Calculated properties

Oxygen-site selenium in α-quartz SiO2 (P3221, trigonal) (charge +1, spin 1/2, about C1 symmetry, nucleus: O with 2 Si at 1.59 to 1.64 Å, 3.0 Å from the atom with the most spin) was studied in HSE06, where its ¹⁷O principal hyperfine coupling constant (smallest in magnitude) equals 2.13 MHz, its ¹⁷O HFC principal value A_ii (second largest in magnitude) equals 2.33 MHz, its principal component of A(¹⁷O) with the largest absolute value equals -9.19 MHz and its A_iso^core(¹⁷O) equals 2.92 MHz.

Within HSE06, hafnium-site aluminum next to oxygen-site nitrogen in monoclinic HfO2 (charge +1, spin 1/2, on the O site with 3 Hf at a mean 2.08 Å, about C1 symmetry, nucleus: O with 3 Hf at 2.05 to 2.13 Å, 2.64 Å from the atom with the most spin) (remark: this charge is never the stable one) is found to have a ¹⁷O principal hyperfine coupling constant (smallest in magnitude) of -10.0 MHz, a ¹⁷O HFC principal value A_ii (second largest in magnitude) of -10.1 MHz, a principal component of A(¹⁷O) with the largest absolute value of -19.4 MHz and an A_iso^core(¹⁷O) of 2.10 MHz.